## reaction Al(N(CH3)2)(acac)* → Al(N(CH3)2)* + acac* on Al-terminated θ-CuAl2(001), acac: acetylacetonate
harmonic transition-state theory on rev-vdW-DF2 results
remark: this method missed its lab check on barriers; the surface itself rearranges; DFT didn't follow the whole path
log10 of the backward rate constant in s⁻¹ (300 °C, per site at unit coverages): 7.1

## surface reaction SiH₃N(CH₃)₂_ads → N(CH₃)₂_ads + SiH₃_ads on tetragonal WSi₂(112), Si termination
r²SCAN+rVV10//rev-vdW-DF2 results
remark: the same calculation in rev-vdW-DF2 missed its lab check
activation barrier from the adsorbed reactant: 0.70 eV
energy of the transition state relative to the gas-phase reactant: -0.73 eV

## PF/Mo(110)
rev-vdW-DF2 results
remark: some starts fell apart, so it may be short-lived
shortest bond from adsorbate P to surface Mo: 2.36 Å
F-P bond length within the adsorbate: 1.62 Å

## amorphous mixed oxide of indium, gallium and zinc in the atomic proportions 1:1:2, Ga atom (bonded to 4 O; 3.95 Å from the defect) at an O vacancy holding one H (charge +1; as H on metal; the missing O was bonded to 2 Ga and 1 Zn; nearest metals Ga at 1.8 Å, Ga at 2.1 Å, Ga at 3.2 Å, Zn at 3.4 Å and Zn at 3.4 Å)
r²SCAN results
remark: such values missed their lab check; a learned potential made the glass; includes a lasting rearrangement of the glass
quadrupole coupling C_Q of ⁷¹Ga: -24.8 MHz
field-gradient asymmetry η: 0.50

## a-InGaZnO₄, Ga atom (bonded to 4 O; 2.66 Å from the defect) at interstitial H (charge -1; as a hydroxyl; nearest metals Ga at 2.3 Å, Ga at 2.4 Å, Ga at 2.7 Å, Zn at 2.7 Å and Zn at 2.7 Å)
r²SCAN results
remark: such values missed their lab check; a learned potential made the glass; the structure isn't a minimum in HSE06; it may ionize in a larger cell; metals trap two of the electrons, and in HSE06 such forms are almost never as stable as charge +1; includes a lasting rearrangement of the glass
quadrupole coupling C_Q of ⁷¹Ga: 18.3 MHz
field-gradient asymmetry η: 0.46

## amorphous SiO2 with 4.1 OH per nm², tetrakis(dimethylamido)hafnium adsorbed on a full inhibitor layer of tris(dimethylamino)(methyl)silane (bound by SiMe(NMe2)3 + H* → SiC5H15N2* + C2H7N; 1.4 per nm²), less one molecule per cell,, 1.45 nm² cell, gas at 10 Pa
transition-state theory on optB88-vdW//r²SCAN+rVV10 results
remark: not checked against measurements; one patch of a glass that a learned potential made; the slab has a lower form; with estimated vibrations
log10 of the equilibrium fractional coverage by the intact molecule, ignoring reactions (250 °C): -1.0

## Zn(C₂H₅)Cl* dissociation into ZnCl* and C₂H₅* on Co(0001)
harmonic transition-state theory on optB88-vdW//rev-vdW-DF2 results
remark: the same calculation in rev-vdW-DF2 missed its lab check on barriers; only an estimate, as no saddle converged; a reactant or product has no intact minimum
log10 of the backward rate constant in s⁻¹ (300 °C, per site at unit coverages): 6.3

## SiHI3 adsorbed on Cu(111)
optB88-vdW//rev-vdW-DF2 results
remark: the same calculation in rev-vdW-DF2 missed its lab check; some starts fell apart, so it may be short-lived
adsorption energy (negative if bound): -0.93 eV
formation energy (against HI(g), SiH4(g) and H2(g)): -2.99 eV

## rutile TiO₂ with 2 Ti replaced by Al and 1 oxygen vacancy in a supercell of 8 formula units, lowest arrangement found, (110) film clamped to the lattice of RuO2, space group Cm, the ideal rutile cell's axes a ≤ b
PBEsol results
remark: the same calculation in r2SCAN+rVV10 missed its lab check; the cell is polar, so this may be a frozen ferroelectric's response; r2SCAN+rVV10 missed a lab check of how strain shifts anatase's soft mode; undoped rutile TiO2 comes out much too soft
soft-mode frequency along a: 248 cm-1
soft-mode frequency along b: 248 cm-1
soft-mode frequency along c: 132 cm-1
soft-mode share of the ionic permittivity along a: 0.18
soft-mode share of the ionic permittivity along b: 0.18
soft-mode share of the ionic permittivity along c: 0.26

## gaseous Ni(C2H4)(CO)3
PBE0-D3(BJ) results
shortest Ni-C distance (centre to ligand): 1.781 Å
longest Ni-C distance (centre to ligand): 2.130 Å
intrinsic atomic orbital charge on the central Ni: 0.70 e
Bader charge on the central Ni: 0.47 e

## diamond cubic Si (Fd3̄m, #227), fluorine–fluorine complex (Fᵢ–Fᵢ), charge 0, atom: Si with 2 F at 1.74 to 2.13 Å and 3 Si at 2.32 to 2.36 Å, 1.7 Å from the defect
HSE06 ΔSCF on r²SCAN geometries results
remark: such values missed their lab check; one k-point can split like atoms by about 0.3 eV; the frozen core may make Si's shifts 10 to 20% too large
core-level Si 2p binding-energy shift (relative to the perfect crystal): 1.26 eV

## surface-hydroxylated m-HfO₂(1̄11) (2.3 OH_t and 2.3 OH_br per nm²), Mo atom (in Cl4Mo; bonded to 4 Cl, and to 2 O of the surface) of the adsorbed product of the step O-H* + MoCl5 → O-MoCl4* + HCl, coverage 0.76 per nm²
HSE06 ΔSCF on r²SCAN+rVV10 geometries results
remark: not checked against measurements; the product may have lower forms; about the mean of a spin-split line; functionals disagree widely; less sure for a transition metal in a compound
core-level Mo 3d5/2 binding-energy shift (relative to Mo bonded to 6 C in gaseous hexacarbonylmolybdenum): 2.60 eV

## intermediate in the aqueous oxidation of the Ge-Si bond of GeH-Si at a corner of a ten-atom cage cut from silicon and capped with H, as on a (111) face, with Si elsewhere (a cluster model of SiGe) by H2O2, 3 further explicit waters, etchant at 1 mol/L, multistep oxidation; at this point: with the bond whole
B3LYP-D4/C-PCM results
Ge-Si distance (bond to the leaving group): 2.575 Å

## polar o-phase (Pca21) ZrO₂ (011) film with 12 layers of metal ions and vacuum on both sides, polar axis c, with 1 × (F⁻ added on the positive face and O replaced by F on the negative face) per 38 Å² cell
one-shot HSE06 on r²SCAN+rVV10 orbitals and geometries results
remark: not checked against measurements; rough, as the bare film leaves this phase
energy change from the bare film (per pair of charges put on the faces, taking up HF and giving off H2O, negative if favorable): -1.972 eV

## the reaction Al(C2H5)2F* → Al(C2H5)2* + F* on Al/Ni-terminated NiAl(110)
rev-vdW-DF2 results
Al-F distance in the transition state (breaking bond): 2.98 Å
magnitude of the transition state's imaginary frequency (rigid slab): 47 cm-1
net Bader charge on the adsorbate in the transition state: -0.36 e
zero-point correction to the forward barrier: -0.02 eV

## thermal Ru ALD (Ru(acac)2(CO)₂ + HCOOH) on Ru(101̄5), doses: 10 Pa for 2 s then 100 Pa for 10 s, with 5 s purges, acac: acetylacetonate
a mean-field microkinetic model on rev-vdW-DF2 (worse than guessing on published processes) results
remark: this model missed its lab check; every site acts as a step edge in the model; the precursor already loosens a ligand as it lands; the model has no sink for the precursor's carbon, so any that stays limits growth; no growth of Ru, with solid C favoured; that may be false, as this functional puts deposition too far uphill; not yet steady
net Ru growth per cycle (100 °C): 0.092 atoms/nm²